Crystal  System  Method  Remark  ¹⁷O quadrupole coupling constant (C_Q) [MHz]
amorphous-phase InGaZnO₄  O atom (bonded to 1 In, 1 Ga and 1 Zn at 1.86 to 2.10 Å), pristine, quenched model 1  r2SCAN with semicore states  such values missed their lab check; a learned potential made the glass  4.31